Crystal & Symmetry & Theory & Result \\
\hline
Pb$_{2}$(SO$_{3}$)(SO$_{4}$) & Pm & r2SCAN & enthalpy of formation -1.47 eV atom⁻¹ \\
Ca$_{2}$MgSb$_{2}$ & Pnma & r2SCAN & total magnetic moment per atom 0.00 μB/atom \\
Hf3Mo2C4 & C2/m & PBEsol & V/N 12.5 Å³/atom \\
Cd$_{2}$GeO$_{4}$ & Pna2$_{1}$ & r2SCAN & total magnetic moment per atom 0.00 μB/atom \\